1. Al(CH₃CH(CH₂)CH₃)2Cp adsorbate on the (110) face of CoAl terminated by aluminum and cobalt: optB88-vdW//rev-vdW-DF2 (remark: the same calculation in rev-vdW-DF2 missed its lab check) formation energy relative to gas-phase Al(CH₃CH(CH₂)CH₃)2Cp -2.80 eV, reaction energy of formation from solid aluminum, gaseous CH₄ and gaseous H₂ 7.86 eV
2. N-for-O substitution in amorphous In-Ga oxide with 1 In to every 2 Ga, averaged over sites, EF = CBM, ½N₂ and ½O₂ references: DD-PBE0 (remark: a learned potential made the glass; not checked against measurements, and a related check on crystals missed) formation energy of the defect in the +1 charge state 6.14 eV, formation energy of the defect in the -1 charge state 3.16 eV
3. CCHCHCCHCHC(ads) on Rh(211): r2SCAN+rVV10//rev-vdW-DF2 (remark: the same calculation in rev-vdW-DF2 missed its lab check; the slab's lower magnetic state isn't used) formation energy with CH₄(g) and H₂(g) as reference states 6.54 eV
4. atomic H adsorbed on Si/Ti-terminated C54-TiSi2(131) (axes a < b < c): r2SCAN+rVV10//rev-vdW-DF2 (remark: the same calculation in rev-vdW-DF2 missed its lab check) formation energy with H₂(g) as the reference state -0.26 eV
5. substitutional F at the O site in low-density amorphous InGaZnO₄ (ρ = 4.75 g/cm³), where the host O had bonds of 1.82 Å to Ga and 2.15 and 2.16 Å to In, Fermi level at the bottom of the conduction band, with respect to 1/2 F₂ and 1/2 O₂: HISS (remark: a learned potential made the glass; not checked against measurements; one site in one model) formation energy of the defect in the +1 charge state -0.21 eV
6. TiAl3 in I4/mmm, neutral Al vacancy: RPBE on r2SCAN geometries (remark: not checked against measurements) E_form vs. elemental bulk Al 2.28 eV
7. CNC(CH2)NC adsorbed on Co(0001): r2SCAN+rVV10//rev-vdW-DF2 (remark: the same calculation in rev-vdW-DF2 missed its lab check) formation energy referenced to gas-phase CH₄, NH₃ and H₂ 7.60 eV
8. C2(ads) on Ir(211): optB88-vdW//rev-vdW-DF2 (remark: the same calculation in rev-vdW-DF2 missed its lab check) formation energy with CH₄(g) and H₂(g) as reference states 2.62 eV
9. CHCHC(C(C)(CH))CHCHC adsorbed on Ru(10-11): r2SCAN+rVV10//rev-vdW-DF2 (remark: the same calculation in rev-vdW-DF2 missed its lab check) formation energy with CH₄(g) and H₂(g) as reference states 8.54 eV
10. Mo(HN(CH3)2)(N(CH3)2)2(NH2) adsorbed on Mo/N-terminated β-Mo2N(001): r2SCAN+rVV10//rev-vdW-DF2 (remark: the same calculation in rev-vdW-DF2 missed its lab check) formation energy referenced to solid Mo and gas-phase CH₄, NH₃ and H₂ 2.34 eV
11. CCNH2 adsorbed on Ni/Si-terminated NiSi(111): rev-vdW-DF2 (remark: this method missed its lab check) formation energy referenced to gas-phase CH₄, NH₃ and H₂ 2.81 eV
12. N₂ molecule at an interstitial site in amorphous InGaZnO with an In:Ga:Zn ratio of 1:3:2, next to a void, where at charge 0 it settles as molecular N₂, one N forming a 2.29 Å bond to Zn and the other lacking metal bonds, Fermi level at the bottom of the conduction band, N₂ gas as the reference state: HSE06 (relaxed in HSE06) (remark: a learned potential made the glass; not checked against measurements; without dispersion; one site in one model) formation energy of the defect in the 0 charge state 1.96 eV
13. IrO2 in P42/mnm, neutral Ir vacancy, rich limits set by the pure elements or spontaneous vacancies, ignoring other compounds: PBEsol on r2SCAN geometries (remark: not checked against measurements) formation energy in the Ir-rich limit 2.99 eV, formation energy in the O-rich limit 0.34 eV
14. NH₂ on Cp-precovered Mo(110) (2.3 Cp/nm²), cell cross-section 1.75 nm^2: rev-vdW-DF2 (remark: this method missed its lab check on clean surfaces) formation energy with NH₃(g) and H₂(g) as reference states -1.11 eV
15. Hf(NH₂)(HI)I₂ adsorbate on the Hf/N-terminated HfN(100) facet: RPBE//rev-vdW-DF2 (remark: the same calculation in rev-vdW-DF2 missed its lab check; the program warned about an electronic state) formation energy referenced to solid Hf and gas-phase HI, NH₃ and H₂ -4.93 eV
16. CHCHCHCHC on Si-terminated h-MoSi₂(10-11): r2SCAN+rVV10//rev-vdW-DF2 (remark: the same calculation in rev-vdW-DF2 missed its lab check) formation energy with CH₄(g) and H₂(g) as reference states 5.59 eV
17. Cl on O's site in amorphous Ga-Zn oxide (Ga:Zn = 1:1), at an O site originally bonded to Ga at 1.84 Å, Ga at 1.86 Å, Zn at 1.94 Å, Fermi level at the conduction band minimum, against ½Cl2 and ½O2: hybrid DFT (HSE06) (remark: a learned potential made the glass; not checked against measurements; one site in one model) formation energy of the defect in the +1 charge state 2.57 eV
18. interstitial O in amorphous Ga2O3, mean over 8 sites with 3 Ga around the defect's anion, Fermi level at the conduction band minimum, against ½O2: hybrid DFT (HSE06) (remark: a learned potential made the glass; not checked against measurements, and a related check on crystals missed) formation energy of the defect in the -2 charge state -2.18 eV
19. adsorbed AlCl₃I on Al-terminated Al₃Ta(110): RPBE//rev-vdW-DF2 (remark: the same calculation in rev-vdW-DF2 missed its lab check; some starts fell apart, so it may be short-lived) formation energy referenced to solid Al and gas-phase HCl, HI and H₂ -4.98 eV
20. near-interface interstitial H atom in the pseudomorphic Al₀.₂₅Ga₀.₇₅N-on-GaN(0001) stack, 2.5 Å into the Al0.25Ga0.75N from interface 1, the Ga face, (0001), of GaN against Al0.25Ga0.75N, bonded to 1 N at charge +1, bonded to 3 Ga at charge -1, Fermi level at the VBM of GaN, against H2 molecules: hybrid DFT (HSE06) (remark: one site in one model; not checked against measurements) formation energy, charge state +1 -0.58 eV, formation energy, charge state 0 3.00 eV, formation energy, charge state -1 4.91 eV
21. Si vacancy near the interface of SiO2 on 4H-SiC(11-20), 2.2 Å into the 4H-SiC from interface 2, at a site bonded to 4 C, Fermi level at the VBM of 4H-SiC, against Si: DFT (r2SCAN) (remark: one site in one model; the defect moves or rebonds away from this site; includes a wider rearrangement of the stack; not checked against measurements) formation energy, charge state +2 1.53 eV, formation energy, charge state +1 2.35 eV, formation energy, charge state 0 4.40 eV, formation energy, charge state -1 6.05 eV, formation energy, charge state -2 8.88 eV
22. F on O's site in amorphous In-Ga-Zn oxide (In:Ga:Zn = 2:3:1), at an O site originally bonded to Ga at 1.83 Å, In at 2.01 Å, In at 2.33 Å, Fermi level at the conduction band minimum, against ½F2 and ½O2: DFT (r2SCAN) (remark: a learned potential made the glass; not checked against measurements; one site in one model) formation energy of the defect in the +1 charge state -0.82 eV
23. molecular O₂ interstitial defect in amorphous InGaO (In/Ga = 1/5), site adjoining a void, optimized at q = 0 to O₂ of spin multiplicity 3, one O with no M–O bond, the other with a 2.34 Å bond to Ga, εF at the CBM, chemical potential set by O₂ gas: HSE06 (relaxed in HSE06) (remark: a learned potential made the glass; not checked against measurements, and a related check on crystals missed; without dispersion; one site in one model) formation energy of the defect in the 0 charge state 1.19 eV, formation energy of the defect in the -1 charge state -0.25 eV, formation energy of the defect in the -2 charge state -0.98 eV
24. Si interstitial near the SiO₂/Si₃N₄ interface, 6.6 Å into the amorphous Si3N4 from interface 2, bonded to 4 N at charge +4, bonded to 1 H + 2 N + 1 Si at charge -2, Fermi level at the VBM of amorphous Si3N4, against Si: HISS (remark: one site in one model; the defect moves or rebonds away from this site; not checked against measurements) formation energy, charge state 0 0.16 eV
25. Al(N(CH3)2)Br adsorbed on Al-terminated γ-TiAl(110): rev-vdW-DF2 (remark: this method missed its lab check) ΔEf (vs. Al(s), HBr(g), CH₄(g), NH₃(g), H₂(g)) -1.50 eV
26. an interstitial N2 molecule in amorphous In-Ga oxide (In:Ga = 3:1), at a site beside a void where it rests at charge 0 as an N2 molecule, with N bonded to no metal, and N bonded to no metal, Fermi level at the conduction band minimum, against N2 gas: HSE06 (relaxed in HSE06) (remark: a learned potential made the glass; not checked against measurements; without dispersion; one site in one model) formation energy of the defect in the 0 charge state 1.57 eV
27. O at an interstitial site in amorphous In-Zn oxide (In:Zn = 2:1 at. ratio), at a site where it rests at charge 0 as a peroxide ion, with O bonded to Zn at 1.96 Å, In at 2.20 Å, In at 2.56 Å, and O bonded to Zn at 2.03 Å, In at 2.23 Å, Fermi level at the conduction band minimum, against ½O2: HISS (remark: a learned potential made the glass; not checked against measurements, and a related check on crystals missed; one site in one model) formation energy of the defect in the 0 charge state 0.33 eV, formation energy of the defect in the -2 charge state -1.37 eV
28. an O vacancy near the interface of amorphous Al2O3 on amorphous InGaZn4O7, 5.0 Å into the amorphous InGaZn4O7 from interface 1, at a site bonded to 1 Ga + 3 Zn, Fermi level at the VBM of amorphous InGaZn4O7, against O2 molecules: DFT (r2SCAN) (remark: one site in one model; includes a wider rearrangement of the stack; not checked against measurements) formation energy, charge state +1 2.67 eV, formation energy, charge state 0 3.01 eV
29. CH2C(O)CHC(O)CO adsorbed on Cu(111): RPBE//rev-vdW-DF2 (remark: the same calculation in rev-vdW-DF2 missed its lab check) formation energy referenced to gas-phase CH₄, H₂O and H₂ 10.63 eV
30. SiCl₃(ads) on Ni(111): r2SCAN+rVV10//rev-vdW-DF2 (remark: the same calculation in rev-vdW-DF2 missed its lab check) formation energy referenced to gas-phase HCl, SiH₄ and H₂ -4.07 eV
31. F at an interstitial site in amorphous In-Ga-Zn oxide (In:Ga:Zn = 3:1:2 at. ratio), at a site where it rests at charge -1 as a fluoride ion, with F bonded to Ga at 2.06 Å, In at 2.07 Å, Zn at 2.35 Å, Fermi level at the conduction band minimum, against ½F2: HSE06 (relaxed in HSE06) (remark: a learned potential made the glass; not checked against measurements; one site in one model) formation energy of the defect in the -1 charge state -2.78 eV
32. oxygen vacancy near the HfO₂/Si(001) interface, 3.8 Å into the amorphous HfO2 from interface 1, the upper (001) face of Si against HfO2, at a site bonded to 4 Hf, Fermi level at the VBM of Si, against O2 molecules: hybrid DFT (HSE06) (remark: one site in one model; not converged with the cell's size; a lower structure may be missing; not checked against measurements) formation energy, charge state +2 2.15 eV